Calculated properties

| formula | space group | system | theory | true stress in tension at 1% strain [GPa] | true stress in tension at 2.5% strain [GPa] | true stress in tension at 5% strain [GPa] | true stress in tension at 7.5% strain [GPa] | true stress in tension at 8.8% strain [GPa] | true stress in tension at 10% strain [GPa] |
|---|---|---|---|---|---|---|---|---|---|
| aluminum nitride (AlN) | P6_3mc | ordered alloy formed by replacing 1 out of every 8 N atoms with As, wurtzite phase, neutral Al8N7As cell with P3m1 symmetry, under uniaxial tensile stress in the [0001] direction | RPBE | 2.72 | 6.77 | 13.2 | 18.8 | 21.0 | 22.8 |